Simulation summary

OH-terminated amorphous Al₂O₃ (7.2 OH nm⁻²), reaction Mo(cht)(CO)3 → Mo(cht)(CO)2* + CO (Mo(cht)(CO)3 = tricarbonyl(cycloheptatriene)molybdenum) at a full inhibitor layer of acetylacetone (enol) (bound by Hacac + OH* → C5H7O2* + H2O; 3.6 per nm²), 1.11 nm² cell, gas at 10 Pa by transition-state theory on r2SCAN+rVV10 (remark: not checked against measurements; a surface atom is drawn up, over an unknown barrier; an unconfirmed saddle; one patch of a glass that a learned potential made; the slab has a lower form; with estimated vibrations) -> log10 of the prefactor of the reaction from the adsorbed state in s⁻¹ (250 °C) 11.8, log10 of the rate constant of the reaction from the adsorbed state in s⁻¹ (250 °C) -14.1
OH-terminated amorphous SiO₂ (4.1 OH nm⁻²), reaction O-H* + MoOF4 → O-MoOF3* + HF at a full inhibitor layer of (dimethylamino)trimethylsilane (bound by SiMe3(NMe2) + H* → SiC3H9* + C2H7N; 2.8 per nm²), 1.45 nm² cell, gas at 10 Pa by transition-state theory on r2SCAN+rVV10 (remark: not checked against measurements; an unconfirmed saddle; one patch of a glass that a learned potential made; the slab has a lower form; with estimated vibrations) -> log10 of the prefactor of the reaction from the adsorbed state in s⁻¹ (400 °C) 10.8, log10 of the rate constant of the reaction from the adsorbed state in s⁻¹ (400 °C) 1.2
W(110) (clean surface), reaction [CH3S]* + Hf(NMe2)4 → NMe2* + [CH3S]Hf(NMe2)3 (Hf(NMe2)4 = tetrakis(dimethylamido)hafnium) at a full inhibitor layer of methanethiol (bound by MeSH → CH3S* + ½ H2; 8.1 per nm²), 1.48 nm² cell, gas at 10 Pa by transition-state theory on r2SCAN+rVV10 (remark: not checked against measurements; from a constrained structure, not a true saddle; with estimated vibrations) -> log10 of the prefactor of the reaction from the adsorbed state in s⁻¹ (250 °C) 8.5, log10 of the rate constant of the reaction from the adsorbed state in s⁻¹ (250 °C) -43.3
Si(100)-(2×1), with one H on each dimer atom, reaction MoCl5 → MoCl5* (in which the surface's Si-Si bond parts), 1.18 nm² cell, gas at 10 Pa by transition-state theory on r2SCAN+rVV10 (remark: this method missed its lab check on sticking probabilities; a spin crossing wasn't calculated; a structure isn't fully relaxed; other bonds change too; with estimated vibrations) -> log10 of the prefactor of the reaction from the adsorbed state in s⁻¹ (250 °C) 12.3, log10 of the rate constant of the reaction from the adsorbed state in s⁻¹ (250 °C) 4.5
a-WO₃ with 4.1 OH/nm² (W native oxide model), reaction O-H* + MoCp2H2 → O-MoH(C5H5)2* + H2 (MoCp2H2 = bis(cyclopentadienyl)dihydridomolybdenum), 1.46 nm² cell, gas at 10 Pa by transition-state theory on r2SCAN+rVV10 (remark: this method missed its lab check on sticking probabilities; an upper limit; from a constrained structure, not a true saddle; its electronic state is in doubt; one patch of a glass that a learned potential made; with estimated vibrations) -> log10 of the prefactor of the reaction from the adsorbed state in s⁻¹ (250 °C) 12.3, log10 of the rate constant of the reaction from the adsorbed state in s⁻¹ (250 °C) -11.0
bare Ru(0001), reaction Ru(dmbd)(CO)3 → Ru(dmbd)(CO)2* + CO* (Ru(dmbd)(CO)3 = tricarbonyl(2,3-dimethylbutadiene)ruthenium) at a full inhibitor layer of butanethiol (bound by BuSH → C4H9S* + ½ H2; 5.7 per nm²), less one molecule per cell,, 1.57 nm² cell, gas at 10 Pa by transition-state theory on r2SCAN+rVV10 (remark: not checked against measurements; from a constrained structure, not a true saddle; the top may be a constrained point on the way into the layer; with estimated vibrations) -> log10 of the prefactor of the reaction from the adsorbed state in s⁻¹ (250 °C) 11.7
bare C54-TiSi2(001), reaction Hf(NMe2)4 → C8H23HfN4* + H* (by C-H scission; Hf(NMe2)4 = tetrakis(dimethylamido)hafnium) at a full inhibitor layer of butylphosphonic acid (bound by BuPO3H2 → PC4H10O3* + H*; 3.8 per nm²), 1.57 nm² cell, gas at 10 Pa by transition-state theory on r2SCAN+rVV10 (remark: not checked against measurements; an unconfirmed saddle; the slab has a lower form; with estimated vibrations) -> log10 of the prefactor of the reaction from the adsorbed state in s⁻¹ (250 °C) 8.1, log10 of the rate constant of the reaction from the adsorbed state in s⁻¹ (250 °C) -5.6
Co(0001) (clean surface), reaction Ru(tmm)(CO)3 → Ru(tmm)(CO)2* + CO* (Ru(tmm)(CO)3 = tricarbonyl(trimethylenemethane)ruthenium) at a full inhibitor layer of (dimethylamino)trimethylsilane (bound by SiMe3(NMe2) → SiC5H14N* + ½ H2; 2.0 per nm²), less one molecule per cell,, 1.47 nm² cell, gas at 10 Pa by transition-state theory on r2SCAN+rVV10 (remark: not checked against measurements; from a constrained structure, not a true saddle; with estimated vibrations) -> log10 of the prefactor of the reaction from the adsorbed state in s⁻¹ (250 °C) 13.1, log10 of the rate constant of the reaction from the adsorbed state in s⁻¹ (250 °C) 11.0
OH-terminated amorphous HfO₂ (6.7 OH nm⁻²), reaction [C6H5N]H* + Hf(NMe2)4 → [C6H5N]Hf(NMe2)3* + HNMe2 (Hf(NMe2)4 = tetrakis(dimethylamido)hafnium) at a full inhibitor layer of aniline (bound by aniline + OH* → C6H6N* + H2O; 4.2 per nm²), less one molecule per cell,, 1.19 nm² cell, gas at 10 Pa by transition-state theory on r2SCAN+rVV10 (remark: not checked against measurements; one patch of a glass that a learned potential made; with estimated vibrations) -> log10 of the prefactor of the reaction from the adsorbed state in s⁻¹ (250 °C) 9.2, log10 of the rate constant of the reaction from the adsorbed state in s⁻¹ (250 °C) -3.1
OH-terminated amorphous TiO₂ (4.1 OH nm⁻²), reaction O-H* + RuCpEt(CO)2 → O-RuEt(CO)2* + CpH (RuCpEt(CO)2 = dicarbonyl(cyclopentadienyl)(ethyl)ruthenium), 1.46 nm² cell, gas at 10 Pa by transition-state theory on r2SCAN+rVV10 (remark: this method missed its lab check on sticking probabilities; a higher saddle may lie on the way; one patch of a glass that a learned potential made; with estimated vibrations) -> log10 of the prefactor of the reaction from the adsorbed state in s⁻¹ (250 °C) 12.6, log10 of the rate constant of the reaction from the adsorbed state in s⁻¹ (250 °C) 1.6
amorphous Si₃N₄ with 4.3 NH₂ and 4.3 NH per 100 Å² of surface, reaction [C2H3O2]* + RuCp2 → C5H5* + [C2H3O2]Ru(C5H5) (RuCp2 = bis(cyclopentadienyl)ruthenium) at a full inhibitor layer of acetic acid (bound by AcOH + NH2* → C2H3O2* + NH3; 4.3 per nm²), less one molecule per cell,, 1.16 nm² cell, gas at 10 Pa by transition-state theory on r2SCAN+rVV10 (remark: not checked against measurements; from a constrained structure, not a true saddle; its edge-sharing tetrahedra may be unusually reactive; one patch of a glass that a learned potential made; the slab has a lower form; with estimated vibrations) -> log10 of the prefactor of the reaction from the adsorbed state in s⁻¹ (250 °C) 11.8, log10 of the rate constant of the reaction from the adsorbed state in s⁻¹ (250 °C) -34.6
TiN(100) (clean surface), reaction MoF6 → MoF6* (between the inhibitors) at a full inhibitor layer of aniline (bound by aniline → C6H6N* + ½ H2; 4.5 per nm²), 1.78 nm² cell, gas at 10 Pa by transition-state theory on r2SCAN+rVV10 (remark: not checked against measurements; from a constrained structure, not a true saddle; the adsorbed precursor is ionized, so this holds only at about one per cell; the top may be a constrained point on the way into the layer; with estimated vibrations) -> log10 of the prefactor of the reaction from the adsorbed state in s⁻¹ (400 °C) 12.2, log10 of the rate constant of the reaction from the adsorbed state in s⁻¹ (400 °C) 1.0
Mo(110) (clean surface), reaction [C6H17N2Si]* + Mo(CO)6 → [C6H17N2Si]Mo(CO)5* + CO at a full inhibitor layer of bis(dimethylamino)dimethylsilane (bound by SiMe2(NMe2)2 → SiC6H17N2* + ½ H2; 2.0 per nm²), 1.54 nm² cell, gas at 10 Pa by transition-state theory on r2SCAN+rVV10 (remark: not checked against measurements; an unconfirmed saddle; other bonds change too; with estimated vibrations) -> log10 of the prefactor of the reaction from the adsorbed state in s⁻¹ (250 °C) 10.4, log10 of the rate constant of the reaction from the adsorbed state in s⁻¹ (250 °C) -8.7
Cu2O(100) with 5.6 bridging OH per nm² (a model of copper's native oxide), reaction O-H* + Ru(tmm)(CO)3 → O-Ru(CO)3(tmm·H)* (Ru(tmm)(CO)3 = tricarbonyl(trimethylenemethane)ruthenium) at a full inhibitor layer of butanethiol (bound by BuSH + OH* → C4H9S* + H2O; 5.6 per nm²), less one molecule per cell,, 1.43 nm² cell, gas at 10 Pa by transition-state theory on r2SCAN+rVV10 (remark: not checked against measurements; from a constrained structure, not a true saddle; with estimated vibrations) -> log10 of the prefactor of the reaction from the adsorbed state in s⁻¹ (250 °C) 12.9, log10 of the rate constant of the reaction from the adsorbed state in s⁻¹ (250 °C) -29.1
hydroxylated m-ZrO₂(-111) with 4.5 × 10¹⁴ bridging OH/cm², reaction SiMe2(NMe2)2 → SiMe2(NMe2)* + NMe2* (SiMe2(NMe2)2 = bis(dimethylamino)dimethylsilane), 1.33 nm² cell, gas at 10 Pa by transition-state theory on r2SCAN+rVV10 (remark: this method missed its lab check on sticking probabilities; a lower path may exist; includes a rearrangement of the surface; with estimated vibrations) -> log10 of the prefactor of the reaction from the adsorbed state in s⁻¹ (250 °C) 13.6, log10 of the rate constant of the reaction from the adsorbed state in s⁻¹ (250 °C) -3.0
Cu(111) (clean surface), reaction [C2H5O]* + Hf(NEtMe)4 → NEtMe* + [C2H5O]Hf(NEtMe)3 (Hf(NEtMe)4 = tetrakis(ethylmethylamido)hafnium) at a full inhibitor layer of ethanol (bound by EtOH → C2H5O* + ½ H2; 4.7 per nm²), less one molecule per cell,, 1.48 nm² cell, gas at 10 Pa by transition-state theory on r2SCAN+rVV10 (remark: not checked against measurements; with estimated vibrations) -> log10 of the prefactor of the reaction from the adsorbed state in s⁻¹ (250 °C) 12.4, log10 of the rate constant of the reaction from the adsorbed state in s⁻¹ (250 °C) 2.2
(3 NH₂ + 1 NH₃) per 4 top Al atoms on AlN(0001), reaction N-H* + Ru(PhEt)(Et-chd) → N-Ru(Et-chd)(PhEt·H)* (Ru(PhEt)(Et-chd) = (1-ethyl-1,4-cyclohexadiene)(ethylbenzene)ruthenium), 1.00 nm² cell, gas at 10 Pa by transition-state theory on r2SCAN+rVV10 (remark: this method missed its lab check on sticking probabilities; a lower path may exist; crowded by its periodic images; the polar slab has an unscreened field; with estimated vibrations) -> log10 of the prefactor of the reaction from the adsorbed state in s⁻¹ (250 °C) 10.5, log10 of the rate constant of the reaction from the adsorbed state in s⁻¹ (250 °C) -18.9